Simulation summary

- SiO2: α-quartz with 2 O and 2 H added, structure 0962ea: our DFT code (PBEsol) energy relative to the starting structure 0.27 eV
- Ta2TcRhAs2 in P21/m: r²SCAN V/N 15.4 Å³/atom
- RbBr2F in P4/mmm: r²SCAN E_ST (hole) 0.62 eV, separation between the STH level and the top of the valence band 1.64 eV
- annealed (1200 °C/0.001 s) Si stack of 20 nm at 4×10²⁰ P/cm³ over 4×10¹⁸ B/cm³: VASP (r2SCAN) with the Fermi model extent of dopant drive-in 4.07 nm, sheet resistance R_sq 255 Ω/sq, inverse slope of the doping profile at the junction 0.660 nm/decade, active dopant concentration at the surface 27.6 10¹⁹ cm⁻³
- TaVO2(PO4)2 in P4/n, no spin: r²SCAN density 4.68 g cm⁻³, cohesive energy per atom 6.00 eV atom⁻¹
- CaB4O7 in Pmn21: r²SCAN density 3.35 g cm⁻³, decomposition energy ΔE_d (compound minus competing phases) 2 meV per atom, cohesive energy per atom 6.69 eV atom⁻¹
- Mo1 O6 Te1 in R-3: r2SCAN+U ΔH_f -1.42 eV atom⁻¹
- Ba1 Sn1 in Cmcm: r²SCAN ΔH_f -0.85 eV atom⁻¹